CuScHf₃Ge₄Se₁₂ [R3m, no. 160] | r²SCAN+D4 | bulk modulus 32 GPa
Sc2BiSb [R-3m] | r²SCAN+rVV10 | bulk modulus 69 GPa